DFT-r2SCAN gives HfScTa2Ga2 in Imma a mean distance from Hf to its 9 nearest neighbours of 2.996 Å.